DFT results

1. Nd6Zn5 (Immm): r2SCAN, from the optical spectrum plasma energy of the free electrons 2.89 eV